When breithauptite (nickel monoantimonide) is calculated with MACE-MPA-0 (machine-learned potential), the formation energy is -0.28 eV per atom. Experimentally, it has a formation enthalpy of -20 kcal/mol (298 K).
When cubic Sr₂CaMoO₆ (Fm3̄m) is calculated with r²SCAN, the formation energy is -2.91 eV per atom.
We ran PBE on monoclinic Lu₄S₅O (Cm) and found that its formation energy is -2.17 eV per atom.
When Cu3In5 (Pm) is calculated with PBEsol, the formation energy is 0.08 eV per atom.
We ran PBEsol on GaAlO3 (R-3) and found that its formation energy is -2.51 eV per atom.
When Nb2Sn2S5Se3 (Cm) is calculated with PET-OMat-S (machine-learned potential) (remark: doubtful: it includes the strain energy of another functional's geometry), the formation energy is -0.58 eV per atom.
When rhombohedral NbCu (R3̄m) is calculated with SevenNet-0 (machine-learned potential), the formation energy is 0.26 eV per atom.
We ran PBE on cubic LiAg₂ (Fd3̄m) and found that its formation energy is -0.10 eV per atom.
When orthorhombic In₃Sn (Cmmm) is calculated with r²SCAN, the formation energy is 0.05 eV per atom.
We ran r²SCAN on a two-dimensional (2D) nanosheet of ZrSnSe₄ (remark: doubtful: it includes the strain energy of another functional's geometry) and found that its formation energy is -0.92 eV per atom.
When hexagonal LaCeRu₂Sn₂ (P6̄m2) is calculated with PET-OMat-S (machine-learned potential), the formation energy is -0.39 eV per atom.
When hexagonal ZrCo₆Ge₄Si₂ (P6̄m2) is calculated with PET-OMat-S (machine-learned potential), the formation energy is -0.43 eV per atom.